| compound | system | functional | remark | result |
|---|---|---|---|---|
| AlH(CH₃)₂* → AlH(CH₃)* + CH₃* on Cl-precovered (5.9 nm⁻²) Al/Rh-terminated RhAl(110) | supercell area of 1.01 nm² | RPBE//rev-vdW-DF2 | this method puts whole depositions too far uphill; a bond is so stretched that an adsorbate may be little more than its pieces; the layer rearranges into a higher form than its reference, and a lower one may exist; it may split as it lands | reaction energy for separately adsorbed reactants and products -0.10 eV |
| a-As₂Se₃ | reaction As-As + H2 → As-H + H-As of one molecule with one As-As bond, typical homopolar bond of 2.54 Å, target As with 2 Se and 1 As neighbours, departing As with 2 Se and 1 As making 86° and 96° with the bond | rev-vdW-DF2 on r2SCAN+rVV10 geometries | the same calculation in r2SCAN+rVV10 missed its lab check on reaction energies; a learned potential made the glass | reaction energy ΔE referenced to the isolated molecule and the bare glass, negative if favorable 0.41 eV |
| amorphous GeS2 | reaction Ge-S + H2 → Ge-H + H-S of one molecule with one Ge-S bond, lowest found in a search over such bonds | PBE0-D3(BJ) on r2SCAN+rVV10 geometries | the same calculation in r2SCAN+rVV10 missed its lab check on reaction energies; a learned potential made the glass; the attacked bond doesn't fully break | reaction energy ΔE referenced to the isolated molecule and the bare glass, negative if favorable -0.72 eV |
| dissociation of adsorbed TiO(CH₃CH(CH₃)O) into adsorbed TiO and adsorbed CH₃CH(CH₃)O on N/Ti-terminated TiN(100) | - | r2SCAN+rVV10//rev-vdW-DF2 | this method puts whole depositions too far uphill | reaction energy for separately adsorbed reactants and products 1.52 eV |
| HCHO(ads) → CH₂(ads) + O(ads) on Rh(111) at a F precoverage of 11.9 nm⁻² | supercell area of 1.01 nm² | RPBE//rev-vdW-DF2 | not checked against measurements | reaction energy for separately adsorbed reactants and products 1.30 eV |
| reaction Ti(N(CH3)2)2Cl2* + Si* → Ti(N(CH3)2)2Cl* + SiCl* on Si/Ti-terminated C54-TiSi2(131) (axes a < b < c) | - | RPBE//rev-vdW-DF2 | this method puts whole depositions too far uphill | reaction energy for separately adsorbed reactants and products -0.39 eV |
| hydroxylated α-Al2O3(0001), with 15.3 bridging OH per nm² | reaction O-H* + O-Al(OiPr)2* → (O)2Al(OiPr)* + iPrOH (later ligand exchange; following O-H* + Al(OiPr)3 → O-Al(OiPr)2* + iPrOH; the grafted Al is bonded to one O and two OH of the surface), 1.37 nm² cell | r2SCAN+rVV10 | not checked against measurements | reaction energy to the separated products 0.75 eV; reaction energy, separated-product limit, at the best site found 0.69 eV; reaction energy to the adsorbed products, before desorption -0.16 eV; ΔE_des (gaseous product) 0.91 eV |
| reaction Cu(vtms)* → Cu* + vtms* on Al/Cu-terminated θ-CuAl2(101) | vtms: vinyltrimethylsilane, SiC5H12 | RPBE//rev-vdW-DF2 | this method puts whole depositions too far uphill | reaction energy for separately adsorbed reactants and products 0.00 eV |
| elementary step CH₃NH* + * → CH₃* + NH* on Al-terminated Ni₂Al₃(10-11) | - | RPBE//rev-vdW-DF2 | not checked against measurements | reaction energy for separately adsorbed reactants and products -0.64 eV |
| clean β2(2×4)-reconstructed InAs(001) | reaction H2O(g) → OH* + H* (dissociative adsorption) at the two atoms of one dimer (bare As and bare As), top-layer dimer, 2.96 nm² cell | r2SCAN+rVV10 | not checked against measurements | reaction energy with the separated reactants as the zero of energy, to the product 1.26 eV |
| reaction of adsorbed H₂O with adsorbed I to form adsorbed HI and OH on the Si-terminated (210) surface of HfSi (lattice constants b < c < a) | - | optB88-vdW//rev-vdW-DF2 | not checked against measurements | reaction energy for separately adsorbed reactants and products 0.75 eV |
| densified amorphous SiO2 | reaction Si-O + HCl → Si-Cl + H-O of one molecule with one Si-O bond, at one 1.63 Å bond picked as typical, with the attacked Si bonded to 4 O, and the leaving O to 2 Si at an angle of 124° to the bond | PBE0-D3(BJ) on r2SCAN+rVV10 geometries | the same calculation in r2SCAN+rVV10 missed its lab check on reaction energies; the glass is a bond-switching model; the attacked bond doesn't fully break | reaction energy ΔE referenced to the isolated molecule and the bare glass, negative if favorable 1.81 eV |
| the reaction Mo(NH)I2* → Mo(HI)NI* on Mo/N-terminated β-Mo2N(001) | - | optB88-vdW//rev-vdW-DF2 | this method puts whole depositions too far uphill; the program warned about an electronic state | reaction energy for separately adsorbed reactants and products 2.43 eV |
| a-La₂O₃ | reaction La-O + NH3 → La-NH2 + H-O of one molecule with one La-O bond, for one 2.36 Å bond chosen as representative, with 6 O around the La under attack and 4 La around the leaving O, at 100°, 120° and 133° to the bond | r2SCAN+rVV10 | this method missed its lab check on reaction energies; a learned potential made the glass; other bonds change too; the search is unsure in glasses with a metal; the attacked bond doesn't fully break | reaction energy ΔE referenced to the isolated molecule and the bare glass, negative if favorable 0.33 eV |
| CH₃CH₂I(ads) → CH₃CHI(ads) + H(ads) on Ru(0001) at an O precoverage of 9.8 nm⁻² | supercell area of 1.02 nm² | rev-vdW-DF2 | not checked against measurements | reaction energy for separately adsorbed reactants and products 0.54 eV |
| Si₃N₄ (amorphous, surface NH₂: 4.3 nm⁻², surface NH: 4.3 nm⁻²) | etch step (*N)3Si(NH2) + HCl(g) → (*N)3SiCl + NH3(g) (HCl replacing NH2), reaction site: Si, initial bonds to N: 1.72, 1.75, 1.77 and 1.77 Å, bond broken: 1.72 Å, cell area: 1.16 nm² | r2SCAN+rVV10 | not checked against measurements; its edge-sharing tetrahedra may be unusually reactive; one patch of a glass that a learned potential made; one site of one small amorphous model; the surface is metastable, as it has a lower form | reaction energy ΔE_r (free reactants → free products) -0.59 eV; energy of reaction from infinitely separated reactants to surface-bound products prior to desorption -1.01 eV; E_des of the gaseous product 0.42 eV |
| otherwise uncovered germanium (001) surface with 2×1 periodicity | reaction SnH2* → Sn* + H2(g) (elimination from an adsorbed fragment; the group's H leaves with one of its own H atoms) bridging neighbouring atoms of two dimers in one row (Ge and Ge), 2.56 nm² supercell | rev-vdW-DF2//r2SCAN+rVV10 | not checked against measurements; a state with two lone dangling bonds may have a lower, spin-polarized form; the surface rearranged as it relaxed | ΔE_rxn (separated products) -0.08 eV; reaction energy to the adsorbed products, before desorption -0.15 eV; energy required to desorb the gaseous product 0.06 eV |
| reaction Sc(acac)2* → Sc(CH3C(O)CHC(CH2)O)(acac)* + H* on Sc/Si-terminated ScSi(010) (axes c < a < b) | acac: acetylacetonate | r2SCAN+rVV10//rev-vdW-DF2 | this method puts whole depositions too far uphill | reaction energy for separately adsorbed reactants and products -0.47 eV |
| splitting of CCCH(O)O* into co-products HCOO* and C2* on the (100) face of iridium | - | RPBE//rev-vdW-DF2 | not checked against measurements | reaction energy for separately adsorbed reactants and products -1.10 eV |
| hydrogenated amorphous silicon carbide (SiC:H) with 42% H (modelled as Si40C44H60) | reaction Si-CH3 + CH3OH → Si-OCH3 + CH4 of one molecule with one Si-CH3 bond, lowest found in a search over such bonds | r2SCAN on r2SCAN+rVV10 geometries | the same calculation in r2SCAN+rVV10 missed its lab check on reaction energies; the glass is a bond-switching model | E(reacted glass) + E(gas-phase by-product) − E(pristine glass) − E(gas-phase reactant) -1.39 eV |
| the reaction (Cp)* → cyclo[CCHCHCHCH]* + H* on Pt(111) | - | RPBE//rev-vdW-DF2 | not checked against measurements | reaction energy for separately adsorbed reactants and products 0.88 eV |
| a-Hf₂Si₂O₅N₂ | reaction Si-O + NH3 → Si-NH2 + H-O of one molecule with one Si-O bond, reacting bond Si–O, d = 1.59 Å, one site picked for a low TS, attacked Si: 3 O, 1 N neighbours, leaving O: 1 Si, 1 Hf neighbours at 132° to the bond | r2SCAN+rVV10 | this method missed its lab check on reaction energies; a learned potential made the glass; other bonds change too; the search is unsure in glasses with a metal | reaction energy ΔE referenced to the isolated molecule and the bare glass, negative if favorable -0.04 eV |
| reaction Mo(CH2CHCH2)Cp(CO)2* → Mo(CH2CCH2)Cp(CO)2* + H* on Mo(111) | - | rev-vdW-DF2 | this method puts whole depositions too far uphill | reaction energy for separately adsorbed reactants and products -0.47 eV |
| CH₂OH(ads) → CH₂(ads) + OH(ads) on η2-phase CuAl(001), Al/Cu-terminated, Miller indices referred to axes b < c < a | - | optB88-vdW//rev-vdW-DF2 | not checked against measurements | reaction energy for separately adsorbed reactants and products -1.24 eV |